At the GGA-PBEsol level, Al2B6N5P3 in P3m1, No. 156 shows an E_form of -0.56 eV atom⁻¹.
According to r2SCAN+SOC, NbHfCN in I-4m2, No. 119 has an E_form of -1.26 eV atom⁻¹.
At the PET-OMat-S (machine-learned potential) level, Mo2Ru2CN in Pm, No. 6 shows an E_form of 0.06 eV atom⁻¹.
At the GGA-PBEsol level, Zn3Hg3SeTe5 in Pmm2, No. 25 shows an E_form of -0.28 eV atom⁻¹.
According to AM05, Zr2Ru3PdSi3 in Amm2 (remark: doubtful: it includes the strain energy of another functional's geometry) has an E_form of -0.81 eV atom⁻¹.
At the RPA@r2SCAN level, Heusler ZrPd2In shows an E_form of -0.77 eV atom⁻¹.
At the r2SCAN+D3(BJ)-ATM level, LuScBiTe in P1, No. 1 shows an E_form of -1.12 eV atom⁻¹.
According to GGA-PBEsol, NaAsS2 in R-3m, No. 166 has an E_form of -0.57 eV atom⁻¹.
According to GGA-PBEsol, Mo3AsP2 in R32, No. 155 has an E_form of -0.58 eV atom⁻¹.
At the WC level, SrV2O6 in C2/m, No. 12 (remark: doubtful: it includes the strain energy of another functional's geometry) shows an E_form of -2.63 eV atom⁻¹.
According to rVV10, VZr2Se3S3 in P1, No. 1 has an E_form of -1.22 eV atom⁻¹.
According to GGA-PBEsol, CaMg2NSb in P4/mmm has an E_form of -0.84 eV atom⁻¹.
According to LAK, Sc4PS3 in Pm-3m, No. 221 (remark: doubtful: it includes the strain energy of another functional's geometry) has an E_form of -1.95 eV atom⁻¹.
At the rVV10 level, Tl2H2TeSe in P-1, No. 2 (remark: doubtful: it relaxed to a cell whose proportions differ from the given one's by over 8%) shows an E_form of -0.02 eV atom⁻¹.
According to rev-vdW-DF2, Cu2In2S3Te in C2 (remark: doubtful: it includes the strain energy of another functional's geometry) has an E_form of -0.46 eV atom⁻¹.
According to r²SCAN, RuPtCuAl3 in I4/mmm, No. 139 has an E_form of -0.74 eV atom⁻¹.